{"compound": "reaction Ru(chd)(CO)2* → Ru(chd)(CO)* + CO* on Ru(0001)", "system": "chd: 1,3-cyclohexadiene", "method": "harmonic transition-state theory on rev-vdW-DF2", "remark": "this method missed its lab check on barriers", "log10 k_fwd (s⁻¹) at 200 °C": 9.6, "log10 k_fwd (s⁻¹) at 300 °C": 10.2, "log10 k_fwd (s⁻¹) at 400 °C": 10.7, "log10(k_rev/s⁻¹) at 300 °C, per site at unit coverages": 8.2}